A (110)-oriented slab of Al5Cu4Rh (~9 Å thick ({310} of the parent cubic lattice)) was studied in HSE, where its work function equals 4.20 eV.
Within optB88-vdW, an AsBaGe(11-20) slab (P-6m2) (d_slab = 9.2 Å) is found to have a work function of 3.29 eV.
Within rVV10, a 2D form of Pd3PtSe8 (C2/m) (2-layer stack) is found to have a work function of 5.18 eV.
Within r²SCAN, a PdPt8(110) slab (I4/mmm) (d_slab = 11.7 Å) is found to have a work function of 5.75 eV.